According to ωB97M-V//ωB97X-D3(BJ), the gas-phase dissociative electron attachment e⁻ + YCl3(SMe2) → YCl2(SMe2)⁻ (as loosely held pieces) + Cl (remark: not checked against measurements; a ground state's spin is unsure) has a thermochemical threshold Eth(0 K) of 4.80 eV.
According to B2GP-PLYP-D3(BJ)//ωB97X-D3(BJ), the gas-phase dissociative electron attachment e⁻ + GaCl2(SMe) → GaCl(SMe)⁻ + Cl (remark: not checked against measurements) has a thermochemical threshold Eth(0 K) of 1.67 eV.
According to CCSD(T)//ωB97X-D3(BJ), the gas-phase dissociative electron attachment e⁻ + RhMe(CO)3 → RhMe(CO)2⁻ + CO (remark: not checked against measurements) has a thermochemical threshold Eth(0 K) of 0.06 eV.
According to B2GP-PLYP-D3(BJ)//ωB97X-D3(BJ), the gas-phase dissociative electron attachment e⁻ + Ga(C5Me5)Me2 → GaMe2⁻ + C5Me5 (remark: not checked against measurements) has a thermochemical threshold Eth(0 K) of 1.94 eV.
According to CCSD(T)//ωB97X-D3(BJ), dissociative electron ionisation of an isolated CH₂I₂ molecule into CHI₂⁺, atomic hydrogen and 2 outgoing electrons has a thermochemical threshold Eth(0 K) of 11.81 eV.
According to r²SCAN-D4//ωB97X-D3(BJ), dissociative electron ionisation of an isolated WO₂F molecule into WO₂⁺, atomic fluorine and 2 outgoing electrons (remark: not checked against measurements) has a thermochemical threshold Eth(0 K) of 15.06 eV.
At the ωB97M-V//ωB97X-D3(BJ) level, dissociative electron ionisation of an isolated SiF₂(NCO) molecule into SiF(NCO)⁺, atomic fluorine and 2 outgoing electrons (remark: not checked against measurements) shows a thermochemical threshold Eth(0 K) of 14.28 eV.
According to B2GP-PLYP-D3(BJ)//ωB97X-D3(BJ), the gas-phase dissociative ionization e⁻ + ZrCp2Me → ZrCp2 + CH3⁺ + 2 e⁻ (remark: not checked against measurements) has a thermochemical threshold Eth(0 K) of 12.71 eV.
According to r²SCAN-D4//ωB97X-D3(BJ), the gas-phase dissociative ionization e⁻ + BCl(OH) → BCl + OH⁺ + 2 e⁻ (remark: not checked against measurements) has a thermochemical threshold Eth(0 K) of 17.91 eV.
At the CCSD(T)//ωB97X-D3(BJ) level, the gas-phase dissociative electron attachment e⁻ + HfCl(OMe) → Hf(OMe) + Cl⁻ (remark: not checked against measurements; the spin-orbit correction may lower a closed shell slightly too much) shows a thermochemical threshold Eth(0 K) of 1.71 eV.
At the PBE0-D3(BJ)//ωB97X-D3(BJ) level, the gas-phase dissociative electron attachment e⁻ + TaEtCl2 → TaCl2 + C2H5⁻ (remark: not checked against measurements; a ground state's spin is unsure) shows a thermochemical threshold Eth(0 K) of 3.21 eV.
According to r²SCAN-D4//ωB97X-D3(BJ), the gas-phase dissociative ionization e⁻ + GaMe3(SMe2) → GaMe2(SMe2)⁺ + CH3 + 2 e⁻ (remark: not checked against measurements) has a thermochemical threshold Eth(0 K) of 7.98 eV.
At the ωB97M-V//ωB97X-D3(BJ) level, the gas-phase dissociative electron attachment e⁻ + ZnCl(OiPr) → ZnCl + OiPr⁻ (remark: not checked against measurements) shows a thermochemical threshold Eth(0 K) of 1.85 eV.
At the r²SCAN-D4//ωB97X-D3(BJ) level, the gas-phase ion-pair formation e⁻ + CF2=CH → CF2⁺ + CH⁻ + e⁻ (parent molecule: 2,2-difluorovinyl radical) (remark: not checked against measurements) shows a thermochemical threshold Eth(0 K) of 14.86 eV.
According to ωB97M-V//ωB97X-D3(BJ), the gas-phase dissociative electron attachment e⁻ + Ge(NMe2)2 → Ge(NMe2) + NMe2⁻ (remark: not checked against measurements) has a thermochemical threshold Eth(0 K) of 2.41 eV.
According to B2GP-PLYP-D3(BJ)//ωB97X-D3(BJ), the gas-phase electron-impact dissociative ionization AuCl₂ + e⁻ → Cl⁺ + AuCl + 2e⁻ (remark: not checked against measurements) has a thermochemical threshold Eth(0 K) of 15.34 eV.
According to r²SCAN-D4//ωB97X-D3(BJ), the gas-phase dissociative electron attachment e⁻ + GaH2(NHtBu) → GaH2 + NHtBu⁻ (remark: not checked against measurements) has a thermochemical threshold Eth(0 K) of 2.89 eV.
At the B2GP-PLYP-D3(BJ)//ωB97X-D3(BJ) level, the reaction BeI₂(g) + e⁻ → BeI⁻(g) + I(g) (remark: not checked against measurements) shows a thermochemical threshold Eth(0 K) of 2.63 eV.
According to CCSD(T)//ωB97X-D3(BJ), the gas-phase dissociative ionization e⁻ + GeMe2F2 → GeMe2F + F⁺ + 2 e⁻ (remark: not checked against measurements) has a thermochemical threshold Eth(0 K) of 23.14 eV.
According to ωB97M-V//ωB97X-D3(BJ), the gas-phase dissociative ionization e⁻ + nPr → CH3CH2CH + H⁺ + 2 e⁻ (parent molecule: propyl radical) (remark: not checked against measurements; a ground state's spin is unsure) has a thermochemical threshold Eth(0 K) of 18.06 eV.
According to r²SCAN-D4//ωB97X-D3(BJ), the reaction CrOBr(g) + e⁻ → CrBr⁺(g) + O⁻(g) + e⁻ (remark: not checked against measurements; an electronic state is unsure) has a thermochemical threshold Eth(0 K) of 11.96 eV.
According to CCSD(T)//ωB97X-D3(BJ), the gas-phase dissociative ionization e⁻ + MnMe(CO)2 → MnMe(CO) + CO⁺ + 2 e⁻ (remark: not checked against measurements; spin-contaminated; a structure keeps a stray imaginary mode) has a thermochemical threshold Eth(0 K) of 14.57 eV.
At the ωB97M-V//ωB97X-D3(BJ) level, the gas-phase ion-pair formation e⁻ + In(dmae) → In⁺ + dmae⁻ + e⁻ (dmae: 2-dimethylaminoethoxo) (remark: not checked against measurements) shows a thermochemical threshold Eth(0 K) of 7.82 eV.
According to B2GP-PLYP-D3(BJ)//ωB97X-D3(BJ), gas-phase dissociative attachment (e + Zn(SiH₃)₂ → SiH₃ + Zn(SiH₃)⁻) (remark: not checked against measurements) has a thermochemical threshold Eth(0 K) of 1.57 eV.